First-principles data

When Ni$_{2}$PdSc$_{2}$ in P4/mbm, tetragonal is calculated with r2SCAN, the formation energy per atom is -0.56 eV/atom. We ran r2SCAN on Bi$_{2}$Ca$_{2}$Pd$_{3}$ in C2/m, monoclinic and found that its interband imaginary permittivity ε″ at 3 eV is 9.4 and its interband imaginary permittivity ε″ at 5 eV is 5.5. When C$_{10}$H$_{18}$AuClCuN$_{4}$O$_{4}$ in C222$_{1}$, orthorhombic is calculated with HSE06, the largest absolute integrated magnetization in any Cu atomic sphere is 0.71 μB. We ran r2SCAN on BaYPd2 in P4/mmm and found that its atomic volume is 24.9 A^3/atom.